First-principles data

r2SCAN+rVV10//rev-vdW-DF2 run on RuH2(PF3)4 adsorbed on Ru(0001) precovered with 10.1 H per nm², 1.59 nm² cell (remark: the same calculation in rev-vdW-DF2 missed its lab check on clean surfaces; an adsorbed state may be short-lived; it may split as it lands; the search may have missed a lower arrangement of the layer; it binds differently on the clean surface) finished: coverage-induced change in adsorption energy from the clean surface (positive if weaker) = 0.33 eV
optB88-vdW//rev-vdW-DF2 run on Al(CH3)3(ads) on (CH3)3CN-precovered Mo(110) with a (CH3)3CN areal density of 2.9 × 10^14 cm⁻², in-plane cell area 1.75 nm² (remark: the same calculation in rev-vdW-DF2 missed its lab check on clean surfaces; an adsorbed state may be short-lived; the clean surface's cell may differ in width) finished: coverage-induced change in adsorption energy from the clean surface (positive if weaker) = 1.14 eV